## CF2 on the fluorinated MgO(111) surface (bridging F, 13.1 per nm²), adsorbed without dissociation, 1.09/nm²
r2SCAN+rVV10 results
closest-contact distance between adsorbate C and surface F atoms not bonded to each other: 2.74 Å
maximum change in C–F bond length upon adsorption: 0.001 Å